Q: What does r2SCANh give for KAgS (Cmcm)?
A: The static relative permittivity is 7.3.

Q: What does DFT (r2SCAN) give for the (12-32) surface of Zr7NbMo (R3)?
A: The γ_surf is 1.76 J/m².

Q: What does DFT (r2SCAN) give for a Cd3Sb2O8(101) slab (No. 88)?
A: The valence band maximum below the vacuum level is 6.70 eV.

Q: What does DFT (r2SCAN) give for CaV4O11 (C2/m)?
A: The modulus of rigidity (G) is 38 GPa and the elastic modulus (E) is 95 GPa.

Task: estimate the hybrid DFT (HSE06) result for CoRh3O6 (No. 146) (temperature: 300).
Answer: phonon thermal conductivity in the direction of highest conductivity at 300 K from HSE06 Boltzmann transport calculations 67.62 W m-1 K-1, isotopically pure mean κL at 300 K (HSE06, BTE) 64.76 W m-1 K-1, fractional four-phonon scattering rate Γ4/Γ_tot of heat-carrying phonons at 300 K from the HSE06 Boltzmann transport equation (BTE) 1.0 %, phonon MFP at 50% of cumulative κL at 300 K from the HSE06 Boltzmann transport equation 217.3 nm, phonon thermal conductivity along a at 300 K from the BTE with HSE06 force constants 63.28 W m-1 K-1 and κ_lat along the b axis at 300 K from the phonon Boltzmann equation in HSE06 63.28 W m-1 K-1

Task: estimate the DFT (r2SCAN) result for a BaHf(BO3)2(0001) slab (No. 148).
Answer: γ_surf 0.66 J/m²

Q: What does r2SCAN's bands fitted to HSE06's (with spin-orbit coupling) give for BaCu2TiTe4 (No. 152) (temperature: 600, bands: hse06, carriers: electrons, doping: 19)?
A: The HSE06+SOC band gap of the bands used is 1.52 eV.

Q: What does DFT (r2SCAN) give for RhIr2Sn3 (Pnma)?
A: The atomic volume is 19.2 Å^3/atom.

Task: estimate the phonons at Γ and the response to a field (r2SCAN) result for CsHgScTe3 (No. 63) (temperature: 300, bands: hse06, carriers: holes, doping: 19).
Answer: static permittivity entered in the AMSET transport calculation 25.4 and effective polar optical phonon energy ħω_po 16 meV

Q: What does DFT (PBEsol) give for Li4C4Bi (No. 166)?
A: The atomic volume is 14.9 Å^3/atom.

Q: What does the bands' velocities (r2SCAN, with PBEsol's spin-orbit correction) give for PtAg2H2 (No. 63) (spin-orbit: if heavy)?
A: The bare plasma frequency from the r2SCAN functional, after any correction for spin-orbit effects is 5.33 eV.

Q: What does r2SCAN+rVV10 give for Cs5SnP3 (No. 14)?
A: The modulus of rigidity (G) is 8 GPa and the elastic modulus (E) is 22 GPa.